rhombohedral Fe$_{2}$PtNi [R$\bar{3}$m], (11$\bar{2}$0) face, 5.2 Å film | r²SCAN | D(E) averaged from about 0.2 eV below to about 0.2 eV above E$_{F}$ 0.887 states/eV per atom | near-E$_{F}$ spin polarization -58.04 % | maximum spin magnetic moment on a single atom 3.312 Bohr magnetons